formula, case, theory, ⁶⁹Ga quadrupole coupling constant [MHz], net unpaired spin inside the atomic Voronoi polyhedron [electrons]
wurtzite gallium nitride, "Ga_{N}, charge 0, spin 1, about C3v symmetry, nucleus: Ga with 4 Ga at 2.22 to 2.31 Å, part of the defect and with the most spin", PBEsol on HSE06 geometries, -79.2, 0.626